Computed values

HSE run on tetragonal zirconium(IV) oxide, shear strain of +0.75% between the [001] and [110] directions finished: nearest-neighbor distance averaged over all atoms = 2.072 Å, minimum distance from Zr to its nearest neighbors = 2.072 Å, longest Zr bond length in the first coordination shell = 2.073 Å
r²SCAN run on Ni4AuIn in C2/m, #12, in the Pd4AuIn lattice finished: nearest-neighbor distance averaged over all atoms = 2.665 Å, average Ni-site bond length (12 nearest neighbors) = 2.830 Å
r²SCAN run on Ti2ScN in R-3m, #166, in the Ti2GaN lattice finished: nearest-neighbor distance averaged over all atoms = 2.241 Å, average Sc-site bond length (12 nearest neighbors) = 2.911 Å
r²SCAN run on ZnPb4S2Se3 in I-4m2, on the lattice of ZnHg4S2Se3 finished: nearest-neighbor distance averaged over all atoms = 2.559 Å, average Pb-site bond length (4 nearest neighbors) = 2.709 Å
r²SCAN run on orthorhombic BaSi2 in Pnma, +1.5% biaxial strain in the (010) plane, other dimensions held finished: nearest-neighbor distance averaged over all atoms = 2.744 Å, minimum distance from Si to its nearest neighbors = 2.392 Å, longest Si bond length in the first coordination shell = 2.415 Å
GGA-PBEsol run on EuNiSn3 in I4mm, #107, (001) biaxial strain, ε∥ = +1.6%, ε⊥ = 0 finished: nearest-neighbor distance averaged over all atoms = 2.678 Å, minimum distance from Sn to its nearest neighbors = 2.454 Å, longest Sn bond length in the first coordination shell = 2.535 Å
r²SCAN run on Nb2WCo4Ag in Pmmm, +3% uniaxial strain along [100], other dimensions held finished: nearest-neighbor distance averaged over all atoms = 2.603 Å, minimum distance from Co to its nearest neighbors = 2.545 Å, longest Co bond length in the first coordination shell = 2.761 Å
r²SCAN run on RuIrO4 in Cmmm, +3% uniaxial strain along [010], other dimensions held finished: nearest-neighbor distance averaged over all atoms = 1.979 Å, minimum distance from Ru to its nearest neighbors = 1.988 Å, longest Ru bond length in the first coordination shell = 1.995 Å
GGA-PBEsol run on K2CdZnF6 in Fm-3m, #225, in the Rb2CdZnF6 lattice finished: nearest-neighbor distance averaged over all atoms = 2.247 Å, average K-site bond length (12 nearest neighbors) = 3.006 Å
HSE run on InScAl2N4 in I-4m2, #119, in the YScAl2N4 lattice finished: nearest-neighbor distance averaged over all atoms = 2.034 Å, average In-site bond length (6 nearest neighbors) = 2.273 Å
r²SCAN run on NbRu2Al3 in P4/mmm, #123, shear strain of +2.25% between the [001] and [100] directions finished: nearest-neighbor distance averaged over all atoms = 2.576 Å, minimum distance from Al to its nearest neighbors = 2.507 Å, longest Al bond length in the first coordination shell = 2.983 Å
r²SCAN run on ordered Cd0.125Zn0.875 in Fm-3m, #225 finished: nearest-neighbor distance averaged over all atoms = 2.794 Å, unit cell dimension a = 7.903 Å, average Zn-site bond length (12 nearest neighbors) = 2.794 Å
r²SCAN run on Au7Ag2In2 in C2/m, #12, uniaxial [001] strain of +1%, laterally clamped finished: nearest-neighbor distance averaged over all atoms = 2.783 Å, minimum distance from Au to its nearest neighbors = 2.757 Å, longest Au bond length in the first coordination shell = 3.352 Å
r²SCAN run on CaAg6Ge2 in P4/mmm, on the lattice of CaAg6Sn2 finished: nearest-neighbor distance averaged over all atoms = 2.814 Å, average Ge-site bond length (5 nearest neighbors) = 2.685 Å
HSE run on SrAg2SeTe in P3m1, +3% biaxial strain in the (10-10) plane, other dimensions held finished: nearest-neighbor distance averaged over all atoms = 2.915 Å, minimum distance from Te to its nearest neighbors = 2.886 Å, longest Te bond length in the first coordination shell = 2.898 Å
r2SCAN+rVV10 run on Ta2Sn2S7Se in P3m1, #156, shear strain of +1.5% between the [11-20] and [1-100] directions finished: nearest-neighbor distance averaged over all atoms = 2.520 Å, minimum distance from Ta to its nearest neighbors = 2.485 Å, longest Ta bond length in the first coordination shell = 2.615 Å
r²SCAN run on Ba6Zn2HgIn3 in Immm, +6.75% shear strain between [010] and [100] finished: nearest-neighbor distance averaged over all atoms = 3.510 Å, minimum distance from In to its nearest neighbors = 3.529 Å, longest In bond length in the first coordination shell = 3.737 Å
r²SCAN run on Bi3RuSc2O9 in P-3m1, #164, in the Bi3RuFe2O9 lattice finished: nearest-neighbor distance averaged over all atoms = 2.084 Å, average Sc-site bond length (6 nearest neighbors) = 2.026 Å
r²SCAN run on Au5Al3 in Cmmm, #65, in the Pt5Al3 lattice finished: nearest-neighbor distance averaged over all atoms = 2.633 Å, average distance from the Au site to its first coordination shell = 2.768 Å
r²SCAN run on Y2Ru3RhB4C2 in C222, #21, in the Y2Co3RhB4C2 lattice finished: nearest-neighbor distance averaged over all atoms = 1.849 Å, average Ru-site bond length (4 nearest neighbors) = 2.128 Å
HSE run on InAlTe2 in Cm, +3% uniaxial strain along [100], other dimensions held finished: nearest-neighbor distance averaged over all atoms = 2.784 Å, minimum distance from In to its nearest neighbors = 3.259 Å, longest In bond length in the first coordination shell = 4.252 Å
GGA-PBEsol run on Mn2Ir5Rh5 in Pmmm, +3% shear strain between [010] and [100] finished: nearest-neighbor distance averaged over all atoms = 2.635 Å, minimum distance from Mn to its nearest neighbors = 2.635 Å, longest Mn bond length in the first coordination shell = 2.715 Å
r²SCAN run on Nb3Au2 in I4/mmm, #139, (001) biaxial strain, ε∥ = +1%, ε⊥ = 0 finished: nearest-neighbor distance averaged over all atoms = 2.862 Å, minimum distance from Au to its nearest neighbors = 2.860 Å, longest Au bond length in the first coordination shell = 3.434 Å
GGA-PBEsol run on B2 CoFe in Pm-3m, +4.5% biaxial strain in the (110) plane, other dimensions held finished: nearest-neighbor distance averaged over all atoms = 2.461 Å, minimum distance from Co to its nearest neighbors = 2.461 Å, longest Co bond length in the first coordination shell = 2.533 Å